Within r2SCAN+rVV10, titanium nitride bromide (TiNBr) (R-3m) (-3% uniaxial deformation along [11-20], cell otherwise fixed) is found to have an energy relative to the unstrained cell of 8.523 meV/atom and a uniaxial stress, positive in tension of -5.873 GPa.